{"compound": "IrSbSe", "space_group": "Pca21, No. 29", "method": "r²SCAN with spin–orbit coupling", "remark": "The undoped crystal's own electrons and holes change the coefficient by 10 μV/K or more up to 10¹⁸ per cm³ at 900 K, and the second set's often at heavier doping and lower temperature too. Those values hang on the gap, and on giving electrons and holes the same relaxation time. r2SCAN usually makes a gap too narrow. HSE06 gives these bands a gap of 1.55 eV", "a-axis electrical conductivity per relaxation time σ/τ of the undoped material at 600 K [×10¹⁸ per Ω m s]": 0.00017, "a-axis electrical conductivity per relaxation time σ/τ of the undoped material at 900 K [×10¹⁸ per Ω m s]": 0.012, "intrinsic b-axis conductivity normalised by the relaxation time τ at 600 K [×10¹⁸ per Ω m s]": 0.00017, "intrinsic b-axis conductivity normalised by the relaxation time τ at 900 K [×10¹⁸ per Ω m s]": 0.011, "relaxation-time-normalized electrical conductivity of the undoped crystal parallel to the c axis at 600 K [×10¹⁸ per Ω m s]": 0.00017, "relaxation-time-normalized electrical conductivity of the undoped crystal parallel to the c axis at 900 K [×10¹⁸ per Ω m s]": 0.011}